Calculated properties

crystal; symmetry; case; method; electron work function [eV]
antiperovskite Co₃InN (111) surface; -; -; r2SCAN; 4.7
Rb2Hf6N9; R-3; (0001) surface; r2SCAN; 1.2
LiZrIrSi (110) surface; F4̄3m, No. 216; -; PBEsol; 3.3
ScNbFeAl3; R-3m; (11-26) surface; r2SCAN; 4.1
TiNiRh₂ (113) surface; P4₂/mmc, No. 131; treated as non-magnetic; r2SCAN; 4.5
Li₂Pd₂Cu (001) surface; I4/mmm, No. 139; -; r2SCAN; 2.8
BaCu2Ga; R-3m; (10-14) surface; PBEsol; 2.8
MgPtGa₂ (111) surface; Cmcm, No. 63; -; r2SCAN; 4.1